First-principles data

- InSb (F-43m) with Be on 1.56% of the In sites (2.3×10²⁰ cm⁻³), periodic array of neutral dopants, at the undoped r2SCAN+rVV10 lattice, no spin-orbit coupling: r2SCAN (remark: not checked against measurements) free-hole density normalized to the dopant density (p/N_dop) 1
- BP (F-43m) with Be on 6.25% of the B sites (2.7×10²¹ cm⁻³), periodic array of neutral dopants, at the undoped r2SCAN lattice, no spin-orbit coupling: r2SCAN (remark: not checked against measurements) free-hole density normalized to the dopant density (p/N_dop) 1
- Si3Ge:Ga (P-4m2, [Ga] = 1.9×10²⁰ cm⁻³, 0.521% of Si sites), ordered alloy, periodic array of neutral dopants, site beside 2 Si and 2 Ge, at the undoped r2SCAN lattice, site symmetry mm2, no spin-orbit coupling: TASK on r²SCAN geometries (remark: not checked against measurements; another form is close in energy, and other methods may prefer it) free-hole density normalized to the dopant density (p/N_dop) 1